Simulation summary

crystal & symmetry & case & functional & remark & result \\
\hline
MnO$_{6}$OsRb & P312 & - & r²SCAN & - & EFG tensor eigenvalue V$_{zz}$ for Os -30.5 ×10²¹ V/m²; η$_{Q}$(Os) 0.19; unsigned quadrupole coupling constant (QCC) of Os 635 MHz; highest Os NQR frequency 319 MHz \\
Gd$_{2}$Mn$_{3}$S$_{12}$Sb$_{4}$ & P$\bar{1}$ & - & r2SCAN+SOC & - & magnetocrystalline anisotropy coefficient 0.070 MJ/m³; MAE 0.040 meV per magnetic atom \\
As$_{2}$CuSr & I4/mmm & - & r²SCAN & - & VLT (10 nm film) 58 % \\
Ca$_{3}$N$_{3}$V & Cmcm & sulfur substituting for nitrogen, at (0.19, 0.62, 0.25), Wyckoff 8g, synthesis conditions most conducive to this defect & r2SCAN with HSE06 band edges & - & E$_{form}$ at the VBM (q = +1) 0.82 eV \\
Bi$_{2}$GaIn$_{8}$ & Immm & - & r²SCAN & - & energy above the hull (EAH) 74 meV per atom \\
Al$_{2}$AsCuSe$_{2}$ & I$\bar{4}$m2 & - & r²SCAN & - & highest linear electro-optical (Pockels) coefficient 0.28 pm/V; maximum electro-optic figure of merit n³r 5.57 pm/V; max. EO figure of merit n³r/ε$_{r}$ (ε$_{r}$ parallel to the field) 0.59 pm/V \\
Ca$_{3}$Ga$_{4}$Ir$_{2}$ & C2/m & Ir-193 Moessbauer spectrometry & r²SCAN & - & Ir Mössbauer ΔE$_{Q}$ 2.52 mm/s; EFG tensor eigenvalue V$_{zz}$ for Ir 16.3 ×10²¹ V/m²; η$_{Q}$(Ir) 0.05 \\
Fe2PdO & Cm & - & r²SCAN & - & occupation n_3d per Fe atom 6.4; mean energy of the filled iron 3d states measured from the Fermi level -3.52 eV; occupation n_4d per Pd atom 9.4; mean energy of the filled palladium 4d states measured from the Fermi level -2.92 eV; occupation n_2p per O atom 5.1; mean energy of the filled oxygen 2p states measured from the Fermi level -6.18 eV \\
interface between YCu$_{2}$ and InGaP$_{2}$ (001) & - & - & r2SCAN with HSE06 band edges & this method failed its lab check & barrier height Φ$_{Bn}$ 0.32 eV; barrier height Φ$_{Bp}$ 1.41 eV \\
Ba3Sr4Ag & P4/mmm & - & r²SCAN & - & EFG tensor eigenvalue V$_{zz}$ for Ag 2.09 ×10²¹ V/m²; η$_{Q}$(Ag) 0.05 \\
Cd$_{2}$HgSSe$_{2}$ & Cmc2$_{1}$ & - & r2SCAN+rVV10 & - & one-dimensional r.m.s. amplitude of vibration of mercury atoms at 0 K 0.048 Å; one-dimensional r.m.s. amplitude of vibration of cadmium atoms at 0 K 0.049 Å; one-dimensional r.m.s. amplitude of vibration of selenium atoms at 0 K 0.047 Å; one-dimensional r.m.s. amplitude of vibration of sulfur atoms at 0 K 0.054 Å \\
Ba$_{3}$F$_{10}$Hf & Cmcm & niobium substituting for hafnium, Δμ at the growth limit of lowest defect ΔH$_{f}$ & r2SCAN with HSE06 band edges & - & defect formation energy at mid-gap -0.78 eV \\